Calculated properties

r2SCAN+rVV10 run on Ca₂BiSb in R3m, 121Sb Mössbauer spectrum finished: Sb isomer shift relative to InSb = 0.63 mm/s, e²qQ for Sb = -18.16 mm/s, principal component of the electric field gradient at the antimony site = 41.4 ×10²¹ V/m², ηQ(Sb) = 0.00
r²SCAN run on Ti5Ge2Sb2 in Cmce, 121Sb Mössbauer spectrum finished: Sb isomer shift relative to InSb = 1.43 mm/s, e²qQ for Sb = -3.80 mm/s, principal component of the electric field gradient at the antimony site = 8.66 ×10²¹ V/m², ηQ(Sb) = 0.69
r²SCAN run on Ti8Si2Sb in C2/m, 121Sb Mössbauer spectrum finished: Sb isomer shift relative to InSb = 2.57 mm/s, e²qQ for Sb = -3.64 mm/s, principal component of the electric field gradient at the antimony site = 8.30 ×10²¹ V/m², ηQ(Sb) = 0.80
r2SCAN+rVV10 run on CrSbI6 in C2, 121Sb Mössbauer spectrum finished: Sb isomer shift relative to InSb = -8.42 mm/s, e²qQ for Sb = -0.23 mm/s, principal component of the electric field gradient at the antimony site = 0.53 ×10²¹ V/m², ηQ(Sb) = 0.74
r2SCAN+rVV10 run on SbCNS₃F₆ in P1̄, 121Sb Mössbauer spectrum finished: Sb isomer shift relative to InSb = 9.92 mm/s, e²qQ for Sb = -1.29 mm/s, principal component of the electric field gradient at the antimony site = 2.94 ×10²¹ V/m², ηQ(Sb) = 0.74
r2SCAN+rVV10 run on La₂SbTe in Pmmn, 121Sb Mössbauer spectrum finished: Sb isomer shift relative to InSb = 1.18 mm/s, e²qQ for Sb = -0.98 mm/s, principal component of the electric field gradient at the antimony site = 2.24 ×10²¹ V/m², ηQ(Sb) = 0.69
r²SCAN run on Pt₂Sb in C2/m, 121Sb Mössbauer spectrum finished: Sb isomer shift relative to InSb = -0.01 mm/s, e²qQ for Sb = -2.17 mm/s, principal component of the electric field gradient at the antimony site = 4.94 ×10²¹ V/m², ηQ(Sb) = 0.10
r²SCAN run on Pd₅BiSb in P4/mmm, 121Sb Mössbauer spectrum finished: Sb isomer shift relative to InSb = 1.98 mm/s, e²qQ for Sb = -0.79 mm/s, principal component of the electric field gradient at the antimony site = 1.81 ×10²¹ V/m², ηQ(Sb) = 0.00